Compound, Space group, Case, Functional, Remark, Result
W vacancy in a stack of monoclinic HfO2(010) between W(110) electrodes, -, "in the interfacial atomic layer of the electrode at interface 1, 2 O and 8 W nearest neighbours, areal density 9.4×10¹³ cm⁻²", r²SCAN, one site in one model; not checked against measurements, formation energy at the electrode's Fermi level (against bcc W) 0.67 eV
β-Si3N4(0001) slab terminated by 6.0 NH2 and 6.0 NH per square nanometer of surface, -, "N atom (bonded to 2 C and Al; accepting an H bond from N; one of 3 alike) of intact adsorbed Al(NMe2)3, surface concentration Γ = 0.67 nm⁻²", r²SCAN on r²SCAN+rVV10 geometries, -, "Q_Bader of N (ground state) -1.46 e; Bader charge on N in the core-hole state, including the charge of the hole -1.29 e; Bader electrons gained by the adsorbate upon core-hole creation (overestimates the charge transfer) 0.10; highest minus lowest initial-state N 1s core-level shift (CLS) among like atoms 0.28 eV"
epsilon1-Cu3Ge, Pmmn, "r2SCAN-relaxed structure, a < c < b", HSE06 + Boltzmann transport with a constant mean free path, not checked against measurements, "transverse ordinary magnetoresistance Δρ/ρ_0 (three-axis mean, B × mean free path = 100 T·nm) 2.3 %; transverse ordinary magnetoresistance Δρ/ρ_0 (three-axis mean, B × mean free path = 1000 T·nm) 43 %; orbital magnetoresistance with field parallel to current (average of three axes, B times mean free path = 100 T nm) 1.2 %; orbital magnetoresistance with field parallel to current (average of three axes, B times mean free path = 1000 T nm) 22 %"
Ti(NH3)I* dissociation into TiI* and NH3* on the N/Ti-terminated TiN(100) surface, -, -, RPBE//rev-vdW-DF2, -, activation energy from the adsorbed reactant 0.59 eV
antipolar orthorhombic (Pbca) ZrO2 with Gd on 6.25% of the cation sites and compensating vacancies on 1.56% of the O sites, -, "clamped to the polar phase's (111) plane at +1% biaxial strain, in its own lowest orientation, one quasi-random Zr30Gd2O63 cell", GGA-PBEsol, not checked against measurements, relative energy (polar Pca2_1 film = 0) -5.0 meV per formula unit
zinc blende GaAs, F-43m, substitutional nickel impurity at the gallium site (Ni_Ga), r²SCAN, -, d_NN(Ni–As) at q = -1 2.33 Å; off-center displacement of Ni (charge state -1) 0.08 Å; d_NN(Ni–As) at q = -2 2.29 Å; off-center displacement of Ni (charge state -2) 0.02 Å
surface reaction CNH_ads → NH_ads + C_ads at the Si-terminated (111) surface of CoSi2, -, -, rev-vdW-DF2, the surface itself rearranges, carbon-nitrogen distance in the activated complex (bond being broken) 2.16 Å; magnitude of the imaginary frequency at the transition state in the rigid-slab approximation 318 cm⁻¹; Bader charge on the adsorbate in the transition state (net) -2.57 e; change in forward activation energy on including zero-point energy 0.00 eV
aqueous equilibrium [Zr(HPO4)(OH)2(H2O)3] + H3PO4 + H2O ⇌ [Zr(HPO4)(H2PO4)(OH)(H2O)5], -, "ligand, in any protonation state: phosphate", PBE0-D3(BJ)/SMD//B3LYP-D4 with 12 explicit outer waters, "not checked against measurements, and ωB97M-V/SMD's mean absolute error on binding constants is 1.8 log units", log10 equilibrium constant (25 °C) 3.2
zinc blende InP, -, "native phosphorus interstitial (P_i), charge state -1", r²SCAN, -, "avg. Bader charge (2 P sites, 1.1 Å from defect center) -0.61 e; avg. Bader charge (2 In sites, 2.6 Å from defect center) 0.85 e; avg. Bader charge (2 In sites, 3.0 Å from defect center) 0.78 e; avg. Bader charge (2 P sites, 3.9 Å from defect center) -0.78 e; avg. Bader charge (2 P sites, 4.2 Å from defect center) -0.81 e; avg. Bader charge (2 P sites, 4.3 Å from defect center) -0.81 e"
"W(110) surface carrying 14.2 adsorbed oxygen atoms per nm², with no termination before adsorption", -, 0.85 nm^2 surface supercell, r²SCAN+rVV10, -, "mean Bader charge before modification of surface W bonded to 3 O of the added atoms -0.07 e; mean atoms-in-molecules (AIM) Bader charge after the modification for surface W having 3 added O in its coordination shell 1.05 e; mean d(W–W) of intact back bonds, pre-modification, surface W receiving 3 added O 2.717 Å; mean W–W back-bond length after modification, intact back bonds of surface W bonded to 3 added O 2.739 Å"
NbO2⁺ → O⁺ + NbO in the gas phase, -, -, ωB97M-V//ωB97X-D3(BJ), not checked against measurements, E_diss at 0 K 12.41 eV
a free-standing (-101) film of 5 cation layers cut from monoclinic (P21/c) Hf0.5Zr0.5O2, -, "Hf and Zr in alternate planes, bare", r²SCAN+rVV10, not checked against measurements, "cation interlayer distance d_1,2, counted from the higher-vacuum-level face 1.776 Å; cation interlayer distance d_2,3, counted from the higher-vacuum-level face 1.990 Å; cation interlayer distance d_3,4, counted from the higher-vacuum-level face 1.976 Å; cation interlayer distance d_4,5, counted from the higher-vacuum-level face 1.792 Å"